Simulation summary

With PBE0-D3(BJ)//ωB97X-D3(BJ), we obtain for the Ru(CO)3 + PF3 dissociation channel of the isolated Ru(CO)3(PF3) molecule (remark: not checked against measurements) an energy required to break the bond at T = 0 K of 1.75 eV.

Calculations on a stack of amorphous SiO2 between TaN(001) electrodes with 4.0 more O per nm² (interface 2) with HSE06 (remark: one small model of the interface; this method failed its lab check) yield an n-type Schottky barrier height (metal Fermi level to oxide CBM) of 3.28 eV.